Relaxed structures from a DFT study of Cr at the coincidence interface of Rh(111) with Al-terminated α-Al2O3(0001)

They can include metastable forms and reference structures, such as a clean host or a free molecule. Learned potentials proposed many of the starting structures, and made any amorphous part.

A periodic cell (Al32CrO48Rh84, net moment 0.2 μB), relaxed in r2SCAN with the first 28 atoms held:
165
Lattice="8.0621 4.6547 0 -8.0621 4.6547 0 0 0 24.9" pbc="T T T"
O 1.308 0.843 20.363
O 2.65 3.04 20.363
O 0.077 3.103 20.363
O -2.723 3.17 20.363
O 5.339 3.17 20.363
O -3.954 5.43 20.363
O -1.381 5.367 20.363
O 4.108 5.43 20.363
O 6.681 5.367 20.363
O 1.308 5.498 20.363
O 2.65 7.694 20.363
O 0.077 7.758 20.363
Al -1.342 2.329 20.955
Al -5.374 4.656 20.955
Al 2.689 4.656 20.955
Al -1.342 6.983 20.955
Rh 0.012 1.549 23.277
Rh 2.687 1.564 23.277
Rh -4.019 3.876 23.277
Rh -1.344 3.892 23.277
Rh 1.336 3.872 23.277
Rh 4.043 3.876 23.277
Rh 6.718 3.892 23.277
Rh -2.695 6.2 23.277
Rh 0.012 6.203 23.277
Rh 2.687 6.219 23.277
Rh 5.367 6.2 23.277
Rh 1.336 8.527 23.277
Rh -1.342 0.789 0.513
Rh -5.373 3.115 0.514
Rh -2.678 3.095 0.513
Rh -0.013 3.099 0.512
Rh 2.689 3.116 0.512
Rh -6.709 5.422 0.512
Rh -4.044 5.426 0.513
Rh -1.343 5.444 0.514
Rh 1.353 5.422 0.513
Rh 4.019 5.427 0.513
Rh -2.677 7.75 0.513
Rh -0.012 7.753 0.512
Rh -4.031 2.328 2.661
Rh -1.343 2.328 2.675
Rh 1.343 2.328 2.656
Rh 4.03 2.33 2.659
Rh -8.06 4.655 2.66
Rh -5.376 4.656 2.675
Rh -2.69 4.656 2.656
Rh -0.001 4.652 2.659
Rh 2.687 4.654 2.675
Rh 5.376 4.656 2.656
Rh -1.344 6.983 2.675
Rh 1.343 6.98 2.656
Rh -2.688 1.554 4.844
Rh -0.001 1.55 4.841
Rh 2.688 1.552 4.841
Rh -4.033 3.878 4.843
Rh -1.348 3.882 4.84
Rh 1.343 3.88 4.842
Rh 4.035 3.881 4.839
Rh -2.689 6.21 4.84
Rh -0.003 6.203 4.84
Rh 2.689 6.205 4.843
Rh -1.34 8.533 4.84
Rh 1.343 8.529 4.84
Rh -1.342 0.775 7.022
Rh -2.705 3.11 7.019
Rh -0.011 3.109 7.003
Rh 2.698 3.111 7.003
Rh 5.389 3.112 7.019
Rh -6.718 5.418 7.003
Rh -4.031 5.433 7.021
Rh -1.358 5.439 7.018
Rh 1.341 5.43 7.021
Rh 4.046 5.442 7.019
Rh -0.001 7.742 7.018
Rh 2.69 7.739 7.019
Rh -1.368 2.349 9.145
Rh 1.343 2.326 9.099
Rh -5.382 4.624 9.144
Rh 2.715 4.664 9.145
Rh 4.06 2.358 9.158
Rh -2.699 4.656 9.189
Rh -0.043 4.666 9.157
Rh 5.38 4.663 9.189
Rh -1.345 6.982 9.204
Rh 1.347 6.971 9.189
Rh 4.03 6.981 9.244
Rh 0.011 9.267 9.158
Rh -0.078 1.482 11.18
Rh 1.319 3.979 11.18
Rh -5.279 6.173 11.18
Rh -1.383 3.826 11.379
Rh 6.643 3.839 11.397
Rh -6.66 3.871 11.378
Rh -4.032 3.924 11.406
Rh 4.002 3.935 11.379
Rh -2.619 6.162 11.397
Rh 2.644 6.184 11.408
Rh 5.411 6.179 11.408
Rh -0.001 6.288 11.396
Cr 1.344 2.328 12.822
Al -4.03 2.328 13.424
Al 0.015 4.673 13.361
Al 8.04 4.659 13.361
Al -4.023 6.961 13.362
O 6.596 3.855 13.817
O -4.016 4.007 13.825
O -2.605 6.112 13.817
O 5.478 6.13 13.825
O 2.571 6.156 13.824
O 0.041 6.325 13.817
O -1.415 3.841 13.857
O 4.035 3.961 13.857
O 1.413 8.49 13.858
O 0.119 1.597 14.092
O 2.589 1.632 14.091
O 1.324 3.754 14.092
Al -1.343 6.983 14.787
Al -1.356 2.338 14.856
Al -5.376 4.639 14.857
Al 2.703 4.662 14.856
Al 5.376 4.649 15.051
Al -2.683 4.659 15.051
Al 1.338 6.985 15.051
Al 1.344 2.328 15.457
O -1.354 0.87 16.022
O -2.619 3.062 15.998
O -5.371 3.183 15.998
O -4.106 5.375 16.022
O 1.431 5.394 16.022
O 3.961 5.394 15.998
O -1.338 5.535 15.994
O -2.599 7.702 15.994
O -0.092 7.711 15.994
O -0.135 3.058 16.13
O 2.716 3.244 16.13
O -6.61 5.337 16.13
Al -4.03 2.328 16.925
Al -0.009 4.692 16.953
Al -3.994 6.973 16.953
Al -0.026 9.284 16.953
Al -1.349 2.337 17.449
Al -5.378 4.646 17.449
Al 2.699 4.656 17.449
Al -1.343 6.983 17.393
O 0.016 1.438 18.221
O 2.78 1.623 18.221
O -4.01 3.768 18.207
O 4.07 3.776 18.223
O 1.238 3.924 18.221
O 6.799 3.942 18.204
O -1.272 3.964 18.224
O 0.015 6.107 18.203
O -2.78 6.245 18.203
O 5.269 6.245 18.207
O 2.775 6.28 18.207
O 1.236 8.554 18.223
Al 1.345 2.329 19.261
Al -2.687 4.657 19.253
Al 5.378 4.655 19.253
Al 1.343 6.982 19.253
Al -4.03 2.328 19.501
Al 4.034 2.331 19.507
Al -8.059 4.653 19.507
Al -0.002 4.656 19.507

A periodic cell (Al32CrO48Rh84, net moment 0.4 μB), relaxed in r2SCAN with the first 28 atoms held:
165
Lattice="8.0621 4.6547 0 -8.0621 4.6547 0 0 0 24.9" pbc="T T T"
O 1.308 0.843 20.363
O 2.65 3.04 20.363
O 0.077 3.103 20.363
O -2.723 3.17 20.363
O 5.339 3.17 20.363
O -3.954 5.43 20.363
O -1.381 5.367 20.363
O 4.108 5.43 20.363
O 6.681 5.367 20.363
O 1.308 5.498 20.363
O 2.65 7.694 20.363
O 0.077 7.758 20.363
Al -1.342 2.329 20.955
Al -5.374 4.656 20.955
Al 2.689 4.656 20.955
Al -1.342 6.983 20.955
Rh 0.012 1.549 23.277
Rh 2.687 1.564 23.277
Rh -4.019 3.876 23.277
Rh -1.344 3.892 23.277
Rh 1.336 3.872 23.277
Rh 4.043 3.876 23.277
Rh 6.718 3.892 23.277
Rh -2.695 6.2 23.277
Rh 0.012 6.203 23.277
Rh 2.687 6.219 23.277
Rh 5.367 6.2 23.277
Rh 1.336 8.527 23.277
Rh -1.342 0.789 0.511
Rh -5.374 3.116 0.512
Rh -2.678 3.095 0.511
Rh -0.013 3.099 0.511
Rh 2.69 3.116 0.512
Rh -6.71 5.423 0.511
Rh -4.044 5.427 0.512
Rh -1.342 5.443 0.512
Rh 1.354 5.423 0.512
Rh 4.019 5.426 0.511
Rh -2.678 7.749 0.512
Rh -0.012 7.753 0.511
Rh -4.03 2.33 2.657
Rh -1.344 2.328 2.673
Rh 1.342 2.328 2.653
Rh 4.031 2.328 2.657
Rh -5.378 4.657 2.672
Rh -2.688 4.653 2.654
Rh 0.001 4.653 2.657
Rh 2.69 4.656 2.672
Rh 5.375 4.655 2.654
Rh 8.059 4.655 2.657
Rh -1.344 6.979 2.672
Rh 1.343 6.982 2.653
Rh 0.001 1.551 4.838
Rh 2.686 1.554 4.839
Rh -4.036 3.881 4.836
Rh -1.344 3.88 4.838
Rh 1.346 3.882 4.836
Rh 4.033 3.878 4.839
Rh -2.69 6.205 4.84
Rh 0.003 6.202 4.835
Rh 2.688 6.211 4.836
Rh 5.373 6.206 4.839
Rh -1.344 8.529 4.836
Rh 1.338 8.533 4.836
Rh -5.39 3.113 7.014
Rh -2.698 3.109 6.997
Rh 0.01 3.11 6.997
Rh 2.707 3.112 7.013
Rh -6.718 5.427 7.016
Rh -4.049 5.444 7.013
Rh -1.342 5.433 7.016
Rh 1.36 5.438 7.014
Rh 4.028 5.432 7.017
Rh 6.718 5.419 6.997
Rh -2.69 7.737 7.013
Rh -0.002 7.74 7.014
Rh -1.345 2.328 9.105
Rh 1.364 2.349 9.125
Rh -4.064 2.361 9.148
Rh 5.382 4.623 9.125
Rh -2.72 4.662 9.123
Rh 0.043 4.665 9.148
Rh -0.014 9.264 9.147
Rh 4.029 2.327 9.24
Rh -5.385 4.664 9.198
Rh 2.697 4.658 9.199
Rh -1.348 6.971 9.199
Rh 1.342 6.981 9.19
Rh 0.097 1.464 11.161
Rh -1.324 4.007 11.161
Rh 5.251 6.162 11.162
Rh 2.652 1.531 11.407
Rh 1.371 3.823 11.374
Rh -4.003 3.931 11.372
Rh 4.027 3.917 11.407
Rh 6.652 3.878 11.373
Rh -2.657 6.186 11.405
Rh 2.611 6.163 11.402
Rh -0.001 6.29 11.402
Rh 1.414 8.488 11.401
Cr -1.343 2.328 12.736
Al 0.018 0.012 13.365
Al 4.032 2.328 13.428
Al -0.018 4.664 13.366
Al 4.033 6.961 13.366
O 2.554 1.532 13.83
O 4.081 4.006 13.83
O -2.602 6.101 13.831
O 2.576 6.173 13.809
O 0.027 6.321 13.809
O 1.429 8.454 13.81
O 1.381 3.783 13.861
O 6.617 3.895 13.86
O -3.966 3.959 13.861
O -2.592 1.564 14.039
O -0.058 1.628 14.039
O -1.38 3.791 14.039
Al -5.369 4.648 14.787
Al 2.679 4.655 14.787
Al -1.339 6.991 14.787
Al 1.344 6.983 15.045
Al 1.352 2.338 15.114
Al 5.38 4.644 15.114
Al -2.699 4.657 15.114
Al -1.343 2.328 15.162
O -5.372 3.201 15.99
O 2.704 3.209 15.999
O -6.632 5.372 16.009
O -4.129 5.393 15.999
O 1.427 5.381 15.99
O 3.937 5.387 16.009
O -1.334 5.535 16.009
O -2.604 7.692 15.999
O -0.084 7.712 15.99
O -1.38 0.847 16.148
O -0.042 3.037 16.148
O -2.607 3.1 16.148
Al 4.032 2.328 16.933
Al 0.013 4.676 16.948
Al 4.008 6.983 16.948
Al 0.013 9.29 16.948
Al -5.376 4.659 17.399
Al 2.693 4.656 17.399
Al -1.344 6.979 17.399
Al -1.343 2.328 17.59
O 0.038 1.43 18.248
O 2.771 1.626 18.197
O -4.029 3.777 18.218
O 4.055 3.772 18.197
O 1.255 3.93 18.218
O 6.808 3.932 18.218
O -1.255 3.973 18.248
O 0.022 6.107 18.199
O -2.791 6.242 18.197
O 5.251 6.236 18.248
O 2.765 6.276 18.2
O 1.247 8.566 18.2
Al 1.345 6.983 19.244
Al 1.355 2.332 19.256
Al 5.374 4.645 19.256
Al -2.694 4.663 19.256
Al 4.032 2.328 19.496
Al 0.005 4.661 19.51
Al 4.026 6.983 19.51
Al 0.004 9.305 19.51

A slab (Al32CrO48Rh83, net moment 5.8 μB), relaxed in r2SCAN with the first 28 atoms held:
164
Lattice="8.0621 4.6547 0 -8.0621 4.6547 0 0 0 35.74" pbc="T T F"
O 1.308 0.843 13.251
O 2.65 3.039 13.251
O 0.077 3.103 13.251
O -2.723 3.17 13.251
O 5.34 3.17 13.251
O -3.954 5.43 13.251
O -1.381 5.367 13.251
O 4.108 5.43 13.251
O 6.681 5.367 13.251
O 1.308 5.497 13.251
O 2.65 7.694 13.251
O 0.077 7.757 13.251
Al -1.342 2.328 13.843
Al -5.373 4.655 13.843
Al 2.689 4.655 13.843
Al -1.342 6.983 13.843
Rh 0.012 1.548 16.164
Rh 2.687 1.564 16.164
Rh -4.019 3.876 16.164
Rh -1.344 3.891 16.164
Rh 1.336 3.872 16.164
Rh 4.043 3.876 16.164
Rh 6.718 3.891 16.164
Rh -2.695 6.199 16.164
Rh 0.012 6.203 16.164
Rh 2.687 6.219 16.164
Rh 5.367 6.199 16.164
Rh 1.336 8.527 16.164
Al 0.001 0.001 6.5
Al -4.03 2.328 6.5
Al 4.032 2.328 6.5
Al 0.001 4.655 6.5
O 2.576 1.531 6.708
O 0.039 1.661 6.708
O 1.42 3.793 6.708
O -1.455 3.859 6.708
O 6.607 3.859 6.708
O -3.991 3.988 6.708
O 4.071 3.988 6.708
O -2.611 6.12 6.708
O 5.451 6.12 6.708
O 2.576 6.186 6.708
O 0.04 6.315 6.708
O 1.42 8.447 6.708
Al -1.342 2.328 7.623
Al -5.373 4.655 7.623
Al 2.689 4.655 7.623
Al -1.342 6.983 7.623
Al 1.345 2.328 7.876
Al -2.686 4.655 7.876
Al 5.376 4.655 7.876
Al 1.345 6.983 7.876
O -1.342 0.876 8.885
O -2.6 3.054 8.885
O -0.085 3.055 8.885
O -5.373 3.203 8.885
O 2.689 3.204 8.885
O -6.631 5.381 8.885
O -4.116 5.382 8.885
O 1.431 5.381 8.885
O 3.946 5.382 8.885
O -1.342 5.531 8.885
O -2.6 7.708 8.885
O -0.085 7.709 8.885
Al 0.001 0.001 9.773
Al -4.03 2.328 9.773
Al 4.032 2.328 9.773
Al 0.001 4.655 9.773
Al -1.342 2.328 10.22
Al -5.373 4.655 10.22
Al 2.689 4.655 10.22
Al -1.342 6.983 10.22
O 0.011 1.448 11.091
O 2.774 1.613 11.091
O -4.02 3.776 11.09
O 4.042 3.776 11.091
O -1.257 3.94 11.091
O 1.25 3.923 11.09
O 6.805 3.94 11.091
O 0.011 6.103 11.09
O -2.781 6.251 11.091
O 2.774 6.268 11.091
O 5.281 6.251 11.091
O 1.25 8.578 11.091
Al 1.345 2.328 12.083
Al -2.686 4.655 12.083
Al 5.376 4.655 12.083
Al 1.345 6.983 12.083
Al 0.001 0.001 12.347
Al -4.03 2.328 12.347
Al 4.033 2.328 12.347
Al 0.001 4.655 12.347
Rh -1.343 0.789 18.325
Rh -5.374 3.116 18.324
Rh -2.676 3.095 18.325
Rh -0.013 3.097 18.325
Rh 2.688 3.116 18.324
Rh -6.707 5.422 18.327
Rh -4.043 5.425 18.324
Rh -1.343 5.444 18.327
Rh 1.354 5.422 18.324
Rh 4.018 5.425 18.327
Rh -2.677 7.75 18.324
Rh -0.012 7.752 18.324
Rh -0.001 0 20.496
Rh -1.345 2.327 20.518
Rh 1.342 2.326 20.495
Rh 4.03 2.326 20.497
Rh -5.374 4.653 20.517
Rh -2.688 4.654 20.495
Rh -0.002 4.654 20.496
Rh 2.684 4.653 20.517
Rh 5.373 4.655 20.495
Rh -1.345 6.983 20.517
Rh 1.342 6.981 20.496
Rh 4.03 6.981 20.496
Rh -2.687 1.552 22.712
Rh -0.003 1.552 22.711
Rh 2.684 1.553 22.708
Rh -4.038 3.881 22.698
Rh -1.345 3.876 22.711
Rh 1.348 3.881 22.698
Rh 4.032 3.879 22.708
Rh -2.689 6.203 22.708
Rh 0 6.203 22.708
Rh 2.688 6.207 22.708
Rh -1.345 8.527 22.698
Rh 1.34 8.533 22.708
Rh -1.345 0.789 24.924
Rh 1.34 0.776 24.911
Rh -5.373 3.104 24.912
Rh -2.676 3.095 24.924
Rh -0.013 3.095 24.923
Rh 2.684 3.103 24.912
Rh 5.376 3.104 24.912
Rh -4.032 5.427 24.912
Rh -1.345 5.427 24.911
Rh 1.342 5.427 24.912
Rh 4.032 5.431 24.911
Rh -0.003 7.759 24.912
Rh -0.013 0.018 27.084
Rh -4.011 2.326 27.084
Cr -1.345 2.326 27.146
Rh 1.32 2.326 27.083
Rh 4.03 2.326 27.081
Rh -2.678 4.635 27.084
Rh -0.013 4.635 27.084
Rh -5.377 4.654 27.089
Rh 2.686 4.654 27.089
Rh 5.384 4.673 27.084
Rh -1.345 6.981 27.089
Rh 1.342 6.981 27.081
Rh -2.67 1.562 29.224
Rh -0.022 1.562 29.224
Rh -4.035 3.877 29.236
Rh -1.346 3.855 29.224
Rh 1.341 3.877 29.236
Rh 4.026 3.877 29.231
Rh 6.715 3.876 29.236
Rh -5.375 6.203 29.231
Rh -2.689 6.208 29.231
Rh -0.003 6.207 29.231
Rh 2.683 6.203 29.231
Rh 1.344 8.531 29.231

A slab (Al32CrO48Rh83, net moment 8.1 μB), relaxed in r2SCAN with the first 28 atoms held:
164
Lattice="8.0621 4.6547 0 -8.0621 4.6547 0 0 0 35.74" pbc="T T F"
O 1.308 0.843 13.251
O 2.65 3.039 13.251
O 0.077 3.103 13.251
O -2.723 3.17 13.251
O 5.34 3.17 13.251
O -3.954 5.43 13.251
O -1.381 5.367 13.251
O 4.108 5.43 13.251
O 6.681 5.367 13.251
O 1.308 5.497 13.251
O 2.65 7.694 13.251
O 0.077 7.757 13.251
Al -1.342 2.328 13.843
Al -5.373 4.655 13.843
Al 2.689 4.655 13.843
Al -1.342 6.983 13.843
Rh 0.012 1.548 16.164
Rh 2.687 1.564 16.164
Rh -4.019 3.876 16.164
Rh -1.344 3.891 16.164
Rh 1.336 3.872 16.164
Rh 4.043 3.876 16.164
Rh 6.718 3.891 16.164
Rh -2.695 6.199 16.164
Rh 0.012 6.203 16.164
Rh 2.687 6.219 16.164
Rh 5.367 6.199 16.164
Rh 1.336 8.527 16.164
Al 0.001 0.001 6.5
Al -4.03 2.328 6.5
Al 4.032 2.328 6.5
Al 0.001 4.655 6.5
O 2.576 1.531 6.708
O 0.04 1.661 6.708
O 1.419 3.793 6.708
O -1.455 3.859 6.708
O 6.607 3.859 6.708
O -3.992 3.988 6.708
O 4.071 3.988 6.708
O -2.611 6.12 6.708
O 5.451 6.12 6.708
O 2.576 6.186 6.708
O 0.04 6.315 6.708
O 1.419 8.447 6.708
Al -1.342 2.328 7.623
Al -5.373 4.655 7.623
Al 2.689 4.655 7.623
Al -1.342 6.983 7.623
Al 1.345 2.328 7.877
Al -2.686 4.655 7.877
Al 5.376 4.655 7.877
Al 1.345 6.983 7.877
O -1.342 0.876 8.885
O -2.6 3.054 8.885
O -0.085 3.055 8.885
O -5.373 3.203 8.885
O 2.689 3.203 8.885
O -6.631 5.381 8.885
O -4.116 5.382 8.885
O 1.431 5.381 8.885
O 3.946 5.382 8.885
O -1.342 5.531 8.885
O -2.6 7.708 8.885
O -0.085 7.709 8.885
Al 0.001 0.001 9.773
Al -4.03 2.328 9.773
Al 4.032 2.328 9.773
Al 0.001 4.655 9.773
Al -1.342 2.328 10.22
Al -5.373 4.655 10.22
Al 2.689 4.655 10.22
Al -1.342 6.983 10.22
O 0.011 1.448 11.091
O 2.774 1.613 11.091
O -4.02 3.775 11.091
O 4.042 3.776 11.091
O -1.257 3.94 11.091
O 1.25 3.923 11.09
O 6.805 3.94 11.091
O 0.011 6.103 11.09
O -2.781 6.251 11.091
O 2.774 6.268 11.091
O 5.281 6.251 11.091
O 1.25 8.578 11.091
Al 1.345 2.328 12.083
Al -2.686 4.655 12.083
Al 5.376 4.656 12.083
Al 1.345 6.983 12.083
Al 0.001 0.001 12.347
Al -4.03 2.328 12.347
Al 4.033 2.328 12.347
Al 0.001 4.655 12.347
Rh -1.344 0.788 18.326
Rh -5.373 3.115 18.326
Rh -2.678 3.095 18.326
Rh -0.013 3.097 18.326
Rh 2.688 3.116 18.326
Rh -6.709 5.422 18.326
Rh -4.043 5.425 18.326
Rh -1.344 5.443 18.326
Rh 1.354 5.422 18.326
Rh 4.019 5.425 18.325
Rh -2.678 7.75 18.326
Rh -0.012 7.753 18.326
Rh -1.346 2.326 20.517
Rh 1.342 2.326 20.499
Rh 4.029 2.327 20.499
Rh -5.375 4.654 20.516
Rh -2.689 4.656 20.502
Rh -0.001 4.653 20.499
Rh 2.685 4.653 20.519
Rh 5.373 4.655 20.501
Rh -1.345 6.982 20.515
Rh 1.343 6.981 20.499
Rh 4.03 6.981 20.501
Rh 0 9.307 20.502
Rh -0.002 1.55 22.709
Rh 2.686 1.551 22.708
Rh -4.031 3.878 22.709
Rh -1.346 3.878 22.709
Rh 1.342 3.878 22.71
Rh 4.03 3.879 22.709
Rh 6.717 3.88 22.709
Rh -2.689 6.206 22.71
Rh -0.001 6.205 22.708
Rh 2.687 6.205 22.709
Rh 5.373 6.205 22.716
Rh 1.342 8.532 22.71
Rh 1.34 0.777 24.912
Rh -2.688 3.101 24.919
Rh 0.003 3.105 24.9
Rh 2.689 3.103 24.912
Rh -4.034 5.426 24.912
Rh -1.344 5.427 24.912
Rh 1.345 5.432 24.912
Rh 4.03 5.43 24.919
Rh 6.716 5.431 24.919
Rh -2.689 7.75 24.899
Rh -0.006 7.757 24.912
Rh 2.68 7.761 24.899
Rh -1.354 2.321 27.118
Rh 1.34 2.328 27.09
Rh -5.377 4.651 27.096
Rh -2.689 4.653 27.096
Rh -0.002 4.651 27.09
Rh 2.686 4.654 27.102
Rh 5.372 4.662 27.11
Rh 8.06 4.654 27.097
Rh -4.03 6.981 27.09
Rh -1.348 6.981 27.096
Rh 1.343 6.983 27.09
Rh 4.036 6.976 27.11
Rh -0.006 1.544 29.248
Rh -4.026 3.877 29.248
Rh -1.353 3.877 29.248
Rh 1.338 3.876 29.25
Rh 4.025 3.884 29.248
Rh 6.72 3.884 29.248
Rh -2.689 6.21 29.249
Rh 2.689 6.198 29.248
Rh 1.346 8.53 29.249
Rh 2.685 1.55 29.256
Rh -0.003 6.205 29.256
Cr 5.374 6.206 29.284
